Computed values

Hf26N35 [C2/m] | DFT (r2SCAN) | shear elastic modulus 123 GPa | Young modulus 308 GPa
CsBiTe2 [C2/c] | r²SCAN+rVV10 | calculated density 5.18 g/cm^3 | formation energy with respect to competing phases 95 meV/atom | cohesive energy (E_coh) 2.73 eV per atom
Ti5MoGa3 [P63/mcm] | DFT (r2SCAN) | formation energy -0.43 eV per atom
magnesium metasilicate post-perovskite (112) | DFT (r2SCAN) | ionization potential (IP) 6.49 eV
Pt2Hf3B4 [Immm] | DFT (r2SCAN) | atomic volume 12.3 Å³ per atom
CdAl2O4 [Pnma] | DFT (r2SCAN) (remark: without LO-TO splitting) | maximum zone-center phonon frequency (no LO-TO splitting) 769 cm⁻¹
NbRhSn [F-43m] | DFT (r2SCAN) | formation energy -0.58 eV per atom
MgCs2Te2 [P-4m2] | r²SCAN+rVV10 | compression modulus 21 GPa